| crystal | space group | system | functional | remark | result |
|---|---|---|---|---|---|
| pair of neutral Mo and Te atoms in vacuum | - | lowest electronic state found, spin-unrestricted | scalar-relativistic LDA | unlike r2SCAN's | 2M_S at R = 1.1 Å 0.00; 2M_S at R = 1.5 Å 2; 2M_S at R = 1.6 Å 2; 2M_S at R = 1.8 Å 2; 2M_S at R = 2 Å 2 |
| gaseous Te(NMe2)⁺ | - | singlet, cation of: (dimethylamido)tellurium | PBE0-D3(BJ)//ωB97X-D3(BJ) | - | ΔE(singlet → triplet) excluding zero-point energy 0.09 eV |
| adsorbed aluminum cluster of 2 atoms on clean GaAs(110) | - | lowest form found, unreacted with the surface | r²SCAN+rVV10 | this method missed its lab check; the flat form isn't level | island binding energy per atom with respect to well-separated adatoms (> 0 if bound) 0.28 eV; energy to remove one atom from the cluster as an isolated adatom 0.57 eV; energy per metal atom referenced to the bulk phase of the metal 1.15 eV; E_b/n relative to isolated gas-phase atoms (positive = bound) 2.59 eV |
| La-substituted rutile TiO2 (8-f.u. supercell, 2 La_Ti, 1 oxygen vacancy) | - | lowest arrangement found, (101) film clamped to the lattice of SnO2, space group P1, the ideal rutile cell's axes | PBEsol on r²SCAN+rVV10 geometries | not checked against measurements; the rutile cell is probably only metastable; the rutile cell is partly reconstructed; for one orientation of the dopants | a-axis Born effective charge averaged over the O atoms -2.51 e; average Z*_bb(O) -2.43 e; mean Z*_cc(O) -2.80 e |
| gas-phase reaction Sc(Me-amd)Cp2 → Sc(CH3)Cp2 + CH3NCNCH3 | - | Me-amd: N,N'-dimethylacetamidinate | rev-vdW-DF2//PBE0-D3(BJ) | not checked against measurements | reaction enthalpy Δ_rH at T = 298 K 283.0 kJ/mol |
| gaseous CuCl(C2H4) | - | name: chloro(ethylene)copper | CCSD(T)//ωB97X-D3(BJ) | not checked against measurements | vertical ionisation energy (VIE) 9.76 eV; adiabatic ionization energy (AIE) 9.96 eV; EA_v 0.07 eV; electron affinity E(optimized neutral) − E(optimized anion) 0.45 eV; vertical detachment energy (VDE) of the anion 1.24 eV |
| CoSi2 | Fm-3m | off-center Ta on Co's site | RPBE + defect scattering theory | not checked against measurements | residual resistivity per atomic percent in the dilute limit 18.4 μΩ cm per at.% |
| wurtzite AlN alloyed with Zn and Zr at 16.7% and 16.7% of the cation sites, respectively | - | (0001) film at -2% biaxial strain, one quasi-random Al32Zn8Zr8N48 cell | r²SCAN+rVV10 | - | mean Z*_⊥(N), perpendicular to c -2.72 e; Z*_33(N), mean, with axis 3 along c -2.86 e |
| (2×1)-reconstructed Si(100) carrying one I on every dimer atom | - | etch step (*Si)2(*SiI)SiI + HI(g) → (*Si)2SiI2 + *SiHI (HI breaking the Si-Si dimer bond), 1.18 nm² cell | transition-state theory on rev-vdW-DF2//r²SCAN+rVV10 | r2SCAN+rVV10 missed its lab check on barriers; a lower path may exist; includes the strain of a crowded layer | lg(r/s⁻¹) per free surface site at 25 °C, starting from the gas at a pressure of 1 Torr -31.7; lg(r/s⁻¹) per free surface site at 250 °C, starting from the gas at a pressure of 1 Torr -17.4; lg(r/s⁻¹) per free surface site at 600 °C, starting from the gas at a pressure of 1 Torr -9.7; log10 of the rate constant (s⁻¹) from the adsorbed state at 25 °C -25.2; log10 of the rate constant (s⁻¹) from the adsorbed state at 250 °C -9.6 |
| gas-phase reaction TiCl3(Me-amd) → TiCl3 + Me-amd | - | Me-amd: N,N'-dimethylacetamidinato | CCSD(T)//PBE0-D3(BJ) | not checked against measurements; the program warned about an electronic state | bond dissociation enthalpy at 298 K 380.1 kJ/mol |
| product complex (PC) for the abstraction WOF4(g) + H(g) → WOF3(g) + HF(g) | - | doublet | PBE0-D3(BJ)//ωB97X-D3(BJ) | not checked against measurements; strong spin-orbit coupling is left out | ΔH_298 with respect to the isolated reactants -65.2 kJ/mol |
| self-trapped holes (a peroxide at charge +2) in amorphous In-Ga-Zn oxide (In:Ga:Zn = 5:1:6) | - | on atoms within a few Å of an O site at the top of the valence band, originally bonded to Ga at 1.90 Å, Zn at 1.95 Å, Zn at 2.07 Å, In at 2.33 Å, Fermi level at the conduction band minimum, against the perfect film | HISS | a learned potential made the glass; not checked against measurements, and a related check on crystals missed; one site in one model | defect formation energy, q = +2 3.46 eV |
| bond scission in cyclo[CH(SiCl)CHCHCHCH]* giving (Cp)* and SiCl* on the Si-terminated (210) facet of TiSi (cell edges b < c < a) | - | - | harmonic transition-state theory on RPBE//rev-vdW-DF2 | the saddle has no imaginary mode on a rigid slab | log10 of the forward rate coefficient in s⁻¹ at 200 °C 5.5; log10 of the forward rate coefficient in s⁻¹ at 300 °C 6.6; log10 of the forward rate coefficient in s⁻¹ at 400 °C 7.4; log₁₀(k_−1/s⁻¹), reverse step, per site with θ = 1 for each reacting adsorbate, T = 300 °C 5.6 |
| anatase TiO2 with 1 Ga for Ti and 1 Cl for O in 8 formula units | - | lowest arrangement found, stress-free, space group P1 | DFT-PBEsol | not checked against measurements | lowest zone-center optical phonon frequency of the 24-atom cell without LO-TO splitting 46 cm-1; frequency of the highest zone-center optical mode (24 atoms per cell, no LO/TO splitting) 834 cm-1 |
| low-density non-crystalline InGaZnO4 (mass density 4.75 g/cm³) | - | O atom (neighbours Ga at 1.83 Å (which has 3 O), In at 2.13 Å (5 O), In at 2.15 Å (6 O); 2.91 Å from the defect) at an O vacancy (charge +1; the missing O was bonded to 2 Ga and 1 Zn; nearest metals Ga at 1.7 Å, Ga at 1.9 Å, Zn at 2.3 Å, Ga at 3.6 Å and In at 3.8 Å) | DFT-r2SCAN | a learned potential made the glass; this form is never the stable one in HSE06 | local s spin magnetization inside the PAW sphere 0.004 electrons; p spin population ρ_p inside the atom's PAW sphere 0.062 electrons |
| an extra Cs atom in organosilicate glass (SiCOH) with CH2 as a quarter of its bridges | - | charge +1, mean over cells | r²SCAN+rVV10 on r²SCAN geometries | not checked against measurements; the glass is a bond-switching model; a lower path may be missing | E_m for migration 10 Å away from the lowest-energy site 1.45 eV |
| amorphous indium gallium zinc oxide with an atomic ratio of In:Ga:Zn = 1:3:2 | - | In atom (bonded to 5 O; 3.32 Å from the defect) at an O vacancy holding one H (charge +1; as H on metal; the missing O was bonded to 1 In and 2 Ga; nearest metals Ga at 1.9 Å, Ga at 1.9 Å, In at 2.7 Å, Zn at 3.4 Å and In at 3.5 Å) | DFT-r2SCAN | not checked against measurements; a learned potential made the glass; without the cell's charged background, about 0.2 eV higher per unit of positive charge; with the core hole its sign may differ | initial-state In 1s core-level shift (CLS) from the mean In binding energy in the defect-free film 0.17 eV; In 1s binding energy shift without final-state effects, relative to the same atom in the absence of the defect 0.05 eV |
| Si0.5Ge0.5(100)-(2×1), with one Cl on each dimer atom | - | etch step (*Si)SiCl3 + H(g) → *Si• + SiHCl3(g) (H• breaking the last Si-Si back bond; once the site has reacted with 2 Cl2), 1.22 nm² cell | rev-vdW-DF2//r²SCAN+rVV10 | r2SCAN+rVV10 missed its lab check on barriers; includes the strain of a crowded layer; one random arrangement of the alloy; other bonds change too; semilocal DFT tends to lower or remove radicals' barriers; the saddle covers only part of the step | activation energy of the reverse reaction, measured from the adsorbed products 3.95 eV |
| substitutional point defect W_B in an unsupported h-BN monolayer | - | - | rev-vdW-DF2 | depends on the cell's size; a lower bound, as the guest's own compounds aren't counted; not checked against measurements | E_f (q = 0, B-rich, μ_W = μ(bcc W)) 7.97 eV; E_f (q = 0, N-rich, μ_W = μ(bcc W)) 5.42 eV |
| gas-phase dissociation Sb(CF3)3⁺ → Sb(CF3)2⁺ (rearranged) + CF3 | - | - | ωB97M-V//ωB97X-D3(BJ) | not checked against measurements | ΔE of dissociation at 0 K 0.88 eV |
| reaction MoH2Cp2* → MoHCp2* + H* on Si-terminated hexagonal MoSi2(10-11) | - | - | harmonic transition-state theory on r²SCAN+rVV10//rev-vdW-DF2 | the same calculation in rev-vdW-DF2 missed its lab check on barriers | log10 of the forward rate coefficient in s⁻¹ at 200 °C 11.0; log10 of the forward rate coefficient in s⁻¹ at 300 °C 11.3; log10 of the forward rate coefficient in s⁻¹ at 400 °C 11.4; log10 of the reactive uptake coefficient per gas-surface collision at T = 300 °C 0.0 |
| amorphous WO3 with 4.1 OH/nm² (model of the native oxide on W) | - | reaction O-H* + Ru(cymene)(chd) → O-Ru(chd)(cymene·H)* (Ru(cymene)(chd) = (1,3-cyclohexadiene)(p-cymene)ruthenium), 1.46 nm² cell, gas at 10 Pa | transition-state theory on optB88-vdW//r²SCAN+rVV10 | r2SCAN+rVV10 missed its lab check on sticking probabilities; a lower path may exist; an electron probably moves on adsorption; one patch of a glass that a learned potential made; the adsorbed molecule is an ion | Arrhenius activation energy for reaction from the adsorbed state (250 °C) 1.73 eV; log10 k_fwd (k_fwd in s⁻¹, adsorbed reactant) at 250 °C -3.1; log10(r_fwd / s⁻¹) per site at 250 °C, reverse reaction neglected -4.7 |
| adsorbate-free Ru(0001) | - | surface Ru atom (bonded to H and 9 Ru; level with the adsorbate-free surface's top heavy atom; one of 2 alike) beside reacted SiHMe3 (split into C3H9Si (on Ru) and H (on Ru)), coverage 0.99 per nm² | RPBE ΔSCF on r²SCAN+rVV10 geometries | its lab check passed, but had no case like this; other products may be lower | Ru 3d5/2 XPS peak position on a Fermi-referenced binding-energy scale calibrated with one measured line 279.70 eV; Ru 3d5/2 CLS relative to the substrate component -0.30 eV |
| non-crystalline ZrSiO4 | - | reaction Si-O + H2O → Si-OH + H-O of one molecule with one Si-O bond, at one 1.67 Å bond picked for a low transition state, with the attacked Si bonded to 4 O, and the leaving O to 1 Si and 2 Zr at angles of 98° and 105° to the bond | r²SCAN+rVV10 | barely checked against measurements; a learned potential made the glass; other bonds change too; probably about 0.2 eV too low, to judge by coupled cluster on molecules; the search is unsure in glasses with a metal; includes the molecule's move from another atom, where it may react more easily | barrier to reaction from the molecule's energetically most favourable state beside the bond 0.72 eV |